DFT results

According to r2SCAN meta-GGA, Ta2Hf in P63/mmc has a dimensionless electron–phonon coupling (EPC) strength λ of 1.12, a percentage of the electron-phonon coupling constant λ from the three lowest branches of 21 %, a T_c of 8.0 K, a superconducting Tc from anisotropic theory of 8.5 K, a T_c^McMillan of 7.9 K and a Tc (Allen-Dynes) of 8.4 K.

At the r2SCAN meta-GGA level, α-Pd3Nb shows a dimensionless electron–phonon coupling (EPC) strength λ of 0.25, a percentage of the electron-phonon coupling constant λ from the three lowest branches of 29 %, a T_c of 0.00 K, a superconducting Tc from anisotropic theory of 0.00 K, an electronic specific heat coefficient γ including electron-phonon enhancement of 5.4 mJ/(K² mol of formula units) and a sum of the spin-up and spin-down DOS at the Fermi energy of 0.45 per eV per atom.